Computed values

Formula & Symmetry & System & Theory & Remark & Result \\
\hline
MgSc$_2$Pt$_2$(1 0 0) slab & P4/mbm & 11.2 Å film & DFT-PBEsol & - & work function φ 3.6 eV \\
Ni2BiSbP2 & P21 & - & MS-PBEl & doubtful: it includes the strain energy of another functional's geometry & ΔE$_f$ -0.1 eV/atom \\